Simulation summary

According to rev-vdW-DF2, a nanosheet of TaSn3SSe7 (space group Pm, No. 6) (2L) has an E_vac − EF of 5.50 eV.
At the r2SCAN level, Zr6Fe3Al8Ni (space group P-1) (far pair) (remark: not the ground state) shows an average DOS within approximately ±0.4 eV of the Fermi level of 0.716 states/eV per atom and a spin polarisation near the Fermi level of 2.66 %.
According to WC, the point defect Ga(Mn) in RbK2Mn2F7 (space group I4/mmm, No. 139) (1 out of 4) (remark: not the ground state) has a net spin magnetic moment per cell of 14 μ_B and a largest single-site spin moment (m_max) of 4.599 μ_B.
According to PBEsol, the (010) surface of RbAgH2Br4 (space group I222) (12.1 Å film) has an EA of 2.85 eV.
At the PBEsol level, Cs2KInF4 (space group Cm, No. 8) shows a bulk modulus K of 18 GPa.
At the r2SCAN level, CuIn2 (space group I41/acd) shows an a of 6.348 angstrom and a cell parameter along the c axis of 24.05 angstrom.
At the GW (G₀W₀@PBEsol) level, the point defect Vac(O) (q = 0) in Sr2Bi2O2Te3 (space group C2/m, No. 12) (27-atom supercell) shows a calculated maximum gap around the Fermi energy of 1.019 eV and a calculated energy gap between occupied and unoccupied states of 1.019 eV.
At the HSE06 level, a (010)-oriented surface of Ga3AlSeTe5 (space group Cm, No. 8) (t_film = 4.1 Å) shows an EA of 3.66 eV.
At the SevenNet-0 (machine-learned potential) level, Ni10Si2SeS3 (space group Amm2) (remark: doubtful: it includes the strain energy of another functional's geometry) shows a heat of formation of -0.41 eV/atom.
At the r2SCAN level, a (100)-oriented surface of rammelsbergite (nickel diarsenide) (t_film = 11.8 Å) shows an average DOS within approximately ±0.2 eV of the Fermi level of 0.299 states/eV per atom.
According to PBEsol, Nb5Ir4Pd (space group P4/mmm, No. 123) has a heat of formation of -0.50 eV/atom.
According to PBEsol, Zr2Co3Ni3 (space group Pmmm, No. 47) has a volume per atom of 12.5 Å3/atom.